Calculated properties

the study of a defect (r2SCAN, against HSE06's band edges, with one trapped carrier's self-interaction removed) gives a K-on-Sm substitution in Sm<sub>2</sub>MgPdO<sub>6</sub> in P2<sub>1</sub>/c a defect formation energy E<sub>f</sub> (E<sub>F</sub> at midgap, most favorable chemical potentials) of 1.88 eV.

TASK predicts that AgCuZnSiTe4 in I-4 has a theoretical E<sub>g</sub>^dir − E<sub>g</sub> (TASK) of 0.00 eV.

r2SCANh predicts that Ag8ZnAl7O16 in P-3m1 has a density of 6.44 g/cm3 and an E<sub>compound</sub> − E<sub>competing</sub> phases of 31 meV atom⁻¹.

r2SCAN meta-GGA predicts that YTh<sub>3</sub> in C2/m has an incompressibility of 50 GPa.